Computed values

r²SCAN, from the optical spectrum predicts that Y4Pd3Ga16 [P4/mmm] has a Drude plasma frequency of 3.69 eV.
r²SCAN+rVV10, from the optical spectrum gives Y4TeS2 [R-3m, #166] a Drude plasma frequency of 2.36 eV.